According to r²SCAN, an O-vacancy defect close to the Al<sub>2</sub>O<sub>3</sub>-on-InP(001) interface (InP termination: In) (1.1 Å into the amorphous Al2O3 from interface 1, the upper cation-terminated (001) face of InP against Al2O3, at a site bonded to 2 Al + 1 In) (remark: one site in one model; the same calculation in HSE06 missed its lab check) has a (+1/0) charge transition level above the VBM of InP of 0.93 eV.